Crystal  Space group  Case  Theory  Remark  Isotropic ²⁷Al HFCC [MHz]  ²⁷Al anisotropic hyperfine constant b (A∥ = a + 2b) [MHz]
w-aluminium nitride  -  substitutional Zn on the Al site, charge +1, spin 1, about Cs symmetry, nucleus: Al with 4 N at 1.88 to 1.89 Å, 3.74 Å from the atom with the most spin, mean of 2 alike  HSE  the isotropic part lacks core polarization  -4.44  0.79
α-aluminum(III) oxide  R-3c, No. 167  Cl-Cl pair (Cl_{O}–Cl_{O}), charge +1, spin 1/2, about C1 symmetry, nucleus: Al with 6 O at 1.93 to 2.01 Å, 2.63 Å from the atom with the most spin  DD-PBE0 on HSE06 geometries  this charge is never the stable one; the isotropic part lacks core polarization  238  16.3